* LiNb3O8 (lithium triniobate) in Cm, No. 8: r²SCAN shifted to the HSE06 gap direct absorption onset at α = 1 μm⁻¹ 4.28 eV, computed excess of the optical onset over the energy gap 0.44 eV, direct absorption onset at α = 10 μm⁻¹ 4.71 eV, α at 589 nm (direct transitions only) 0.00 per μm, maximum theoretical PV efficiency for a 0.5-micrometer-thick absorber (direct absorption only) 0.0 %